Simulation summary

a Si DB backed by three O atoms near the Si(001)/SiO2 interface (3.1 Å into the amorphous SiO2 from interface 1, total charge 0, reaction: Si-H → bare Si + H on a nearby anion) was studied in RPBE + transition-state theory with a kT/h prefactor (remark: one path at one site in one model; the same calculation in HSE06 missed its lab check), where its log10(kf/s⁻¹) with zero-point energy correction at 125 °C equals -27.9, its log10(kf/s⁻¹) with zero-point energy correction at 400 °C equals -11.0, its base-10 logarithm of the reverse rate constant (s⁻¹) including zero-point energy at 125 °C equals 2.0 and its base-10 logarithm of the reverse rate constant (s⁻¹) including zero-point energy at 400 °C equals 6.7.

a threefold-coordinated C adatom in a hollow site, bonded to three Si and carrying a dangling bond, near SiO2 on the polar faces of 4H-SiC (model 3) (0.5 Å into the amorphous SiO2 from interface 1, the Si face, (0001), of 4H-SiC against SiO2, total charge 0, reaction: C-H → H in one of that atom's back bonds) was studied in HISS + transition-state theory with a kT/h prefactor (remark: one path at one site in one model; the same calculation in HSE06 missed its lab check), where its log10(kf/s⁻¹) with zero-point energy correction at 125 °C equals -41.2, its log10(kf/s⁻¹) with zero-point energy correction at 400 °C equals -18.9, its base-10 logarithm of the reverse rate constant (s⁻¹) including zero-point energy at 125 °C equals 9.3 and its base-10 logarithm of the reverse rate constant (s⁻¹) including zero-point energy at 400 °C equals 11.0.

Within r²SCAN+rVV10 + transition-state theory with a kT/h prefactor, an O3≡Si• dangling bond near the SiO2/Si0.75Ge0.25(001) interface, with the Si0.75Ge0.25 pseudomorphically strained to Si (3.6 Å into the amorphous SiO2 from interface 2, total charge 0, reaction: Si-H + NH3 → Si-NH2 + H2) (remark: one path at one site in one model; the reactants have a lower arrangement; not checked against measurements) is found to have a log10(kf/s⁻¹) with zero-point energy correction at 125 °C of -2.3 and a log10(kf/s⁻¹) with zero-point energy correction at 400 °C of 4.1.

V_O near the m-HfO2(001)/a-SiO2 interface (1.7 Å into the monoclinic HfO2 from interface 2, total charge +1, reaction: H in the O vacancy → the vacancy + H on a nearby anion) was studied in r²SCAN + transition-state theory with a kT/h prefactor (remark: one path at one site in one model; not checked against measurements), where its log10(kf/s⁻¹) with zero-point energy correction at 125 °C equals -21.8, its log10(kf/s⁻¹) with zero-point energy correction at 400 °C equals -7.4, its base-10 logarithm of the reverse rate constant (s⁻¹) including zero-point energy at 125 °C equals 5.9 and its base-10 logarithm of the reverse rate constant (s⁻¹) including zero-point energy at 400 °C equals 9.0.

a regular O atom near the interface of HfO2 on Si(001) (0.0 Å into the Si from interface 1, the upper (001) face of Si against HfO2, total charge +1, reaction: H in a bond of the channel → H on the interface's O) was studied in HSE06 + transition-state theory with a kT/h prefactor (remark: one path at one site in one model; an end point may not be fully relaxed; the path dips below its start; not checked against measurements), where its log10(kf/s⁻¹) with zero-point energy correction at 125 °C equals -7.4 and its log10(kf/s⁻¹) with zero-point energy correction at 400 °C equals 1.1.

a pristine Ga-O bond near the interface of non-crystalline SiO2 on β-Ga2O3(-201) (0.0 Å into the β-Ga2O3 from interface 1, total charge 0, reaction: Ga-O + HF → Ga-F + H-O) was studied in RPBE + transition-state theory with a kT/h prefactor (remark: one path at one site in one model; a route with other bond changes is lower; may include a change elsewhere in the stack; not checked against measurements), where its log10(kf/s⁻¹) with zero-point energy correction at 125 °C equals 2.5, its log10(kf/s⁻¹) with zero-point energy correction at 400 °C equals 7.0, its base-10 logarithm of the reverse rate constant (s⁻¹) including zero-point energy at 125 °C equals 8.1 and its base-10 logarithm of the reverse rate constant (s⁻¹) including zero-point energy at 400 °C equals 10.3.

a dangling bond of Si3≡Si• type near the Si(001)/HfSiO4 interface (0.6 Å into the Si from interface 1, the upper (001) face of Si against HfSiO4, total charge 0, reaction: Si-H + H2O → Si-OH + H2) was studied in r²SCAN + transition-state theory with a kT/h prefactor (remark: one path at one site in one model; not checked against measurements), where its log10(kf/s⁻¹) with zero-point energy correction at 125 °C equals -11.2, its log10(kf/s⁻¹) with zero-point energy correction at 400 °C equals -1.1, its base-10 logarithm of the reverse rate constant (s⁻¹) including zero-point energy at 125 °C equals -5.3 and its base-10 logarithm of the reverse rate constant (s⁻¹) including zero-point energy at 400 °C equals 2.4.

an intact Si-Si bond near the interface of SiO2 atop strain-relaxed Si0.5Ge0.5(001) (0.7 Å into the Si0.5Ge0.5 from interface 2, total charge 0, reaction: Si-Si + HF → Si-F + H-Si) was studied in HSE06 + transition-state theory with a kT/h prefactor (remark: one path at one site in one model; not checked against measurements), where its log10(kf/s⁻¹) with zero-point energy correction at 125 °C equals -5.9, its log10(kf/s⁻¹) with zero-point energy correction at 400 °C equals 2.0, its base-10 logarithm of the reverse rate constant (s⁻¹) including zero-point energy at 125 °C equals -8.0 and its base-10 logarithm of the reverse rate constant (s⁻¹) including zero-point energy at 400 °C equals 0.8.